First-principles data

r²SCAN gives interstitial beryllium in Nb$_{5}$N$_{6}$ (No. 193) a single-atom beryllium binding energy in the host of -0.15 eV, a relaxation volume Ω$_{rel}$ of an interstitial beryllium atom of 1.8 Å³ and a change in total magnetization of the cell upon insertion of one Be atom of 0.00 μB.
r²SCAN+rVV10 predicts that interstitial beryllium in Nd$_{3}$SbTe$_{2}$ (No. 71) (remark: 4f moments left out) has a single-atom beryllium binding energy in the host of -2.04 eV, a relaxation volume Ω$_{rel}$ of an interstitial beryllium atom of 5.9 Å³ and a change in total magnetization of the cell upon insertion of one Be atom of 0.00 μB.
r²SCAN predicts that interstitial beryllium in Pt$_{7}$Ag$_{3}$ (No. 38) has a single-atom beryllium binding energy in the host of 0.58 eV, a relaxation volume Ω$_{rel}$ of an interstitial beryllium atom of 11.4 Å³ and a change in total magnetization of the cell upon insertion of one Be atom of 0.00 μB.
r²SCAN predicts that interstitial beryllium in hexagonal GaN has a single-atom beryllium binding energy in the host of -4.96 eV, a relaxation volume Ω$_{rel}$ of an interstitial beryllium atom of 10.7 Å³ and a change in total magnetization of the cell upon insertion of one Be atom of 0.00 μB.
r²SCAN predicts that interstitial beryllium in c-Zr$_{3}$N$_{4}$ (remark: may include the filling of a band) has a single-atom beryllium binding energy in the host of -2.64 eV.
r²SCAN gives interstitial beryllium in ordered Mg$_{0.5}$Cd$_{0.5}$O (No. 166) (remark: may include the filling of a band) a single-atom beryllium binding energy in the host of -1.44 eV.
r²SCAN gives interstitial beryllium in sapphire (Al$_{2}$O$_{3}$) (remark: with the framework broken) a single-atom beryllium binding energy in the host of -7.49 eV.
r²SCAN gives interstitial Be in Hf4TiN5 (R-3m) a single-atom beryllium binding energy in the host of -3.52 eV, a relaxation volume Ω$_{rel}$ of an interstitial beryllium atom of 8.3 Å³ and a change in total magnetization of the cell upon insertion of one Be atom of 0.00 μB.
r²SCAN gives interstitial beryllium in Hf$_{2}$GeN (No. 194) a single-atom beryllium binding energy in the host of -0.28 eV, a relaxation volume Ω$_{rel}$ of an interstitial beryllium atom of 4.6 Å³ and a change in total magnetization of the cell upon insertion of one Be atom of 0.00 μB.
r²SCAN gives interstitial beryllium in Ta$_{2}$Al$_{4}$C$_{5}$ (No. 166) a single-atom beryllium binding energy in the host of 0.29 eV, a relaxation volume Ω$_{rel}$ of an interstitial beryllium atom of 3.8 Å³ and a change in total magnetization of the cell upon insertion of one Be atom of 0.00 μB.
r²SCAN predicts that interstitial Be in Pt13B2 (P-1) has a single-atom beryllium binding energy in the host of 1.09 eV, a relaxation volume Ω$_{rel}$ of an interstitial beryllium atom of 8.5 Å³ and a change in total magnetization of the cell upon insertion of one Be atom of 0.00 μB.
r²SCAN gives interstitial beryllium in Fe$_{4}$Pt (No. 87) a single-atom beryllium binding energy in the host of -2.63 eV, a relaxation volume Ω$_{rel}$ of an interstitial beryllium atom of 12.2 Å³ and a change in total magnetization of the cell upon insertion of one Be atom of -1.15 μB.
r²SCAN+rVV10 gives interstitial beryllium in BiIn$_{4}$Te$_{3}$ (No. 139) a single-atom beryllium binding energy in the host of -1.30 eV, a relaxation volume Ω$_{rel}$ of an interstitial beryllium atom of 24.4 Å³ and a change in total magnetization of the cell upon insertion of one Be atom of 0.00 μB.
r²SCAN gives interstitial Be in Zr4N3 (C2/m) a single-atom beryllium binding energy in the host of -1.12 eV, a relaxation volume Ω$_{rel}$ of an interstitial beryllium atom of 8.3 Å³ and a change in total magnetization of the cell upon insertion of one Be atom of 0.00 μB.
r²SCAN predicts that interstitial Be in Hf3N (R-3c) has a single-atom beryllium binding energy in the host of -1.28 eV, a relaxation volume Ω$_{rel}$ of an interstitial beryllium atom of 10.1 Å³ and a change in total magnetization of the cell upon insertion of one Be atom of 0.00 μB.
r²SCAN predicts that interstitial Be in Ta6V7 (R-3m) has a single-atom beryllium binding energy in the host of -1.97 eV, a relaxation volume Ω$_{rel}$ of an interstitial beryllium atom of 11.2 Å³ and a change in total magnetization of the cell upon insertion of one Be atom of 0.00 μB.
r²SCAN gives interstitial beryllium in Zr$_{2}$Ta$_{2}$C$_{3}$ (No. 12) a single-atom beryllium binding energy in the host of -1.32 eV, a relaxation volume Ω$_{rel}$ of an interstitial beryllium atom of 4.9 Å³ and a change in total magnetization of the cell upon insertion of one Be atom of 0.00 μB.
r²SCAN predicts that interstitial Be in V3N2 (R-3c) has a single-atom beryllium binding energy in the host of -2.64 eV, a relaxation volume Ω$_{rel}$ of an interstitial beryllium atom of 6.5 Å³ and a change in total magnetization of the cell upon insertion of one Be atom of 0.00 μB.
r²SCAN predicts that interstitial beryllium in V$_{3}$B$_{2}$ (No. 127) (remark: with one B atom pushed out of its site, with the framework broken) has a single-atom beryllium binding energy in the host of -3.90 eV.